Calculated properties

At the r2SCAN level, cleavage through a sheet of interstitial H in the (110) plane of GaAs (F-43m) (8.8 H per nm² or 2 per primitive cell of the plane, neutral cell, cut between atomic planes 2.00 Å apart, with Ga and As outermost on both sides) (remark: the guests' form in the crystal is probably only metastable) shows a rigid-body separation energy E_sep at a crack opening of 2.2 Å of 2.100 J/m^2 and an unrelaxed W_sep at large separation of 2.285 J/m^2.
According to r2SCAN, cleavage along a (0001) plane doped with Cu at Ru sites in Ru (P63/mmc, no. 194) (Cu coverage 3.95 atoms nm⁻² or 1 per 4 primitive 1×1 cells, no net cell charge, cleavage through a 2.13 Å interlayer gap) has a rigid-body separation energy E_sep at a crack opening of 2.2 Å of 4.776 J/m^2 and an unrelaxed W_sep at large separation of 5.233 J/m^2.
At the r2SCAN level, cleavage along a (111) plane doped with Cd at Al sites in Al (Fm-3m, no. 225) (Cd coverage 3.63 atoms nm⁻² or 1 per 4 primitive 1×1 cells, no net cell charge, cleavage through a 2.30 Å interlayer gap) shows an unrelaxed W_sep at large separation of 1.593 J/m^2.
According to PBEsol, cleavage along a (0001) plane doped with Mo at Co sites in Co (P63/mmc, no. 194) (Mo coverage 4.78 atoms nm⁻² or 1 per 4 primitive 1×1 cells, no net cell charge, cleavage through a 1.98 Å interlayer gap) has a rigid-body separation energy E_sep at a crack opening of 2.2 Å of 4.886 J/m^2 and an unrelaxed W_sep at large separation of 5.273 J/m^2.
According to r2SCAN, cleavage on the (110) plane of ZnSe (F-43m) (cut between atomic planes 2.00 Å apart, with Zn and Se outermost on both sides) has a rigid-body separation energy E_sep at a crack opening of 1.4 Å of 1.192 J/m^2, a rigid-body separation energy E_sep at a crack opening of 1.9 Å of 1.396 J/m^2, a rigid-body separation energy E_sep at a crack opening of 2.6 Å of 1.521 J/m^2, a rigid-body separation energy E_sep at a crack opening of 3.6 Å of 1.576 J/m^2 and an unrelaxed W_sep at large separation of 1.592 J/m^2.
At the r²SCAN+rVV10 level, cleavage on the (10-10) plane of BN (P63/mmc) (layered hexagonal structure, cut between atomic planes 1.44 Å apart, with B and N outermost on both sides) shows a rigid-body separation energy E_sep at a crack opening of 0.15 Å of 0.570 J/m^2, a rigid-body separation energy E_sep at a crack opening of 0.3 Å of 1.791 J/m^2, a rigid-body separation energy E_sep at a crack opening of 0.45 Å of 3.222 J/m^2, a rigid-body separation energy E_sep at a crack opening of 0.6 Å of 4.654 J/m^2, a rigid-body separation energy E_sep at a crack opening of 0.8 Å of 6.410 J/m^2 and a rigid-body separation energy E_sep at a crack opening of 1.05 Å of 8.260 J/m^2.
At the r2SCAN level, (111) cleavage of Si (Fd-3m, no. 227) (split where the atomic layer spacing is 2.36 Å) shows a rigid-body separation energy E_sep at a crack opening of 0.15 Å of 0.103 J/m^2, a rigid-body separation energy E_sep at a crack opening of 0.3 Å of 0.343 J/m^2, a rigid-body separation energy E_sep at a crack opening of 0.45 Å of 0.649 J/m^2, a rigid-body separation energy E_sep at a crack opening of 0.6 Å of 0.979 J/m^2, a rigid-body separation energy E_sep at a crack opening of 0.8 Å of 1.418 J/m^2 and a rigid-body separation energy E_sep at a crack opening of 1.05 Å of 1.925 J/m^2.
At the r2SCAN level, cleavage on the (310) plane of RuAl (Pm-3m) (cut between atomic planes 0.94 Å apart, with Ru and Al outermost on both sides) (remark: r2SCAN probably overstates the clean faces' magnetism) shows a rigid-body separation energy E_sep at a crack opening of 0.15 Å of 0.142 J/m^2, a rigid-body separation energy E_sep at a crack opening of 0.3 Å of 0.496 J/m^2, a rigid-body separation energy E_sep at a crack opening of 0.45 Å of 0.971 J/m^2, a rigid-body separation energy E_sep at a crack opening of 0.6 Å of 1.496 J/m^2, a rigid-body separation energy E_sep at a crack opening of 0.8 Å of 2.205 J/m^2 and a rigid-body separation energy E_sep at a crack opening of 1.05 Å of 3.031 J/m^2.
At the r2SCAN level, cleavage along a (111) plane doped with In at Cu sites in Cu (Fm-3m, no. 225) (In coverage 4.52 atoms nm⁻² or 1 per 4 primitive 1×1 cells, no net cell charge, cleavage through a 2.06 Å interlayer gap) shows an unrelaxed W_sep at large separation of 2.498 J/m^2.
At the r2SCAN level, cleavage along a (111) plane decorated with H interstitials in Ir (Fm-3m, no. 225) (H coverage 3.91 atoms nm⁻² or 1 per 4 primitive 1×1 cells, no net cell charge, cleavage through a 2.22 Å interlayer gap) shows a rigid-body separation energy E_sep at a crack opening of 2.2 Å of 4.015 J/m^2 and an unrelaxed W_sep at large separation of 4.242 J/m^2.
According to r2SCAN, (100) cleavage of Ga2O3 (C2/m, no. 12) (β-Ga₂O₃ prototype, setting b < c < a, β = 104°, O/O terminations, atomic plane spacing of 1.83 Å at the cut) has a rigid-body separation energy E_sep at a crack opening of 1.05 Å of 1.289 J/m^2, a rigid-body separation energy E_sep at a crack opening of 1.4 Å of 1.509 J/m^2, a rigid-body separation energy E_sep at a crack opening of 1.9 Å of 1.676 J/m^2, a rigid-body separation energy E_sep at a crack opening of 2.6 Å of 1.769 J/m^2, a rigid-body separation energy E_sep at a crack opening of 3.6 Å of 1.805 J/m^2 and an unrelaxed W_sep at large separation of 1.817 J/m^2.
According to r2SCAN, (10-11) cleavage of Be (P63/mmc, no. 194) (split where the atomic layer spacing is 1.43 Å) has a rigid-body separation energy E_sep at a crack opening of 1.4 Å of 3.510 J/m^2, a rigid-body separation energy E_sep at a crack opening of 1.9 Å of 3.762 J/m^2, a rigid-body separation energy E_sep at a crack opening of 2.6 Å of 3.887 J/m^2, a rigid-body separation energy E_sep at a crack opening of 3.6 Å of 3.965 J/m^2 and an unrelaxed W_sep at large separation of 3.996 J/m^2.
According to r2SCAN, (100) cleavage of HfN (Fm-3m, no. 225) (cleavage across an interplanar gap of 2.26 Å, exposing Hf and N atoms on each side) has a rigid-body separation energy E_sep at a crack opening of 1.4 Å of 2.988 J/m^2, a rigid-body separation energy E_sep at a crack opening of 1.9 Å of 3.201 J/m^2, a rigid-body separation energy E_sep at a crack opening of 2.6 Å of 3.390 J/m^2, a rigid-body separation energy E_sep at a crack opening of 3.6 Å of 3.596 J/m^2 and an unrelaxed W_sep at large separation of 3.855 J/m^2.
According to r2SCAN, cleavage on the (11-20) plane of GeTe (R3m) (polar rhombohedral structure, cut between atomic planes 2.09 Å apart, with Ge and Te outermost on both sides) has a rigid-body separation energy E_sep at a crack opening of 1.4 Å of 0.801 J/m^2, a rigid-body separation energy E_sep at a crack opening of 1.9 Å of 0.952 J/m^2, a rigid-body separation energy E_sep at a crack opening of 2.6 Å of 1.051 J/m^2, a rigid-body separation energy E_sep at a crack opening of 3.6 Å of 1.093 J/m^2 and an unrelaxed W_sep at large separation of 1.114 J/m^2.
According to r2SCAN, (111) cleavage of CeO2 (Fm-3m, no. 225) (fluorite structure, cleaved between atomic layers 1.57 Å apart, both surfaces O-terminated) has a rigid-body separation energy E_sep at a crack opening of 1.05 Å of 1.198 J/m^2, a rigid-body separation energy E_sep at a crack opening of 1.4 Å of 1.427 J/m^2, a rigid-body separation energy E_sep at a crack opening of 1.9 Å of 1.601 J/m^2, a rigid-body separation energy E_sep at a crack opening of 2.6 Å of 1.696 J/m^2, a rigid-body separation energy E_sep at a crack opening of 3.6 Å of 1.729 J/m^2 and an unrelaxed W_sep at large separation of 1.734 J/m^2.
According to r2SCAN, cleavage through a sheet of Ge on Rh sites in the (111) plane of Rh (Fm-3m) (4.0 Ge per nm² or 1 per 4 primitive cells of the plane, neutral cell, cut between atomic planes 2.19 Å apart) has a rigid-body separation energy E_sep at a crack opening of 0.25 Å of 0.404 J/m^2, a rigid-body separation energy E_sep at a crack opening of 0.45 Å of 0.997 J/m^2, a rigid-body separation energy E_sep at a crack opening of 0.65 Å of 1.602 J/m^2, a rigid-body separation energy E_sep at a crack opening of 0.9 Å of 2.259 J/m^2, a rigid-body separation energy E_sep at a crack opening of 1.4 Å of 3.160 J/m^2 and a rigid-body separation energy E_sep at a crack opening of 2.2 Å of 3.800 J/m^2.
At the r2SCAN level, (11-20) cleavage of TaN (P-6m2, no. 187) (structure type WC, layer spacing d = 1.47 Å at the cleavage plane, two Ta–N-terminated surfaces) (remark: r2SCAN probably overstates the clean faces' magnetism) shows a rigid-body separation energy E_sep at a crack opening of 1.05 Å of 5.621 J/m^2, a rigid-body separation energy E_sep at a crack opening of 1.4 Å of 6.802 J/m^2, a rigid-body separation energy E_sep at a crack opening of 1.9 Å of 7.480 J/m^2, a rigid-body separation energy E_sep at a crack opening of 2.6 Å of 7.753 J/m^2, a rigid-body separation energy E_sep at a crack opening of 3.6 Å of 7.881 J/m^2 and an unrelaxed W_sep at large separation of 7.937 J/m^2.
At the r2SCAN level, (01-12) cleavage of SiC (P63mc, no. 186) (4H polytype, cut dividing one atomic layer between the two surfaces, both C-terminated) (remark: this cut was chosen for its relaxed work, and a flat one may break fewer bonds) shows a rigid-body separation energy E_sep at a crack opening of 1.05 Å of 6.282 J/m^2, a rigid-body separation energy E_sep at a crack opening of 1.4 Å of 7.802 J/m^2, a rigid-body separation energy E_sep at a crack opening of 1.9 Å of 8.719 J/m^2, a rigid-body separation energy E_sep at a crack opening of 2.6 Å of 8.980 J/m^2 and a rigid-body separation energy E_sep at a crack opening of 3.6 Å of 9.233 J/m^2.
At the r2SCAN level, cleavage along a (10-10) plane doped with Sc at Al sites in AlN (P63mc, no. 186) (wurtzite-type, 1 Sc per 4 planar primitive cells (1.62 at./nm²), electrically neutral cell, fracture through the 1.79 Å gap between atomic planes, Al and N in the outermost layer of each face) shows an unrelaxed W_sep at large separation of 5.767 J/m^2.
At the r2SCAN level, (001) cleavage of MgF2 (P42/mnm, no. 136) (rutile structure, cleaved between atomic layers 1.52 Å apart, both surfaces terminated by Mg and F) shows a rigid-body separation energy E_sep at a crack opening of 0.15 Å of 0.107 J/m^2, a rigid-body separation energy E_sep at a crack opening of 0.3 Å of 0.358 J/m^2, a rigid-body separation energy E_sep at a crack opening of 0.45 Å of 0.667 J/m^2, a rigid-body separation energy E_sep at a crack opening of 0.49 Å of 0.753 J/m^2, a rigid-body separation energy E_sep at a crack opening of 0.6 Å of 0.986 J/m^2 and a rigid-body separation energy E_sep at a crack opening of 0.8 Å of 1.386 J/m^2.
At the r2SCAN level, cleavage on the (010) plane of NiSi (Pnma) (MnP-type structure, axes b < a < c, cut between atomic planes 1.67 Å apart, with Ni and Si outermost on both sides) shows a rigid-body separation energy E_sep at a crack opening of 0.15 Å of 0.125 J/m^2, a rigid-body separation energy E_sep at a crack opening of 0.3 Å of 0.446 J/m^2, a rigid-body separation energy E_sep at a crack opening of 0.45 Å of 0.874 J/m^2, a rigid-body separation energy E_sep at a crack opening of 0.6 Å of 1.341 J/m^2, a rigid-body separation energy E_sep at a crack opening of 0.8 Å of 1.951 J/m^2 and a rigid-body separation energy E_sep at a crack opening of 1.05 Å of 2.609 J/m^2.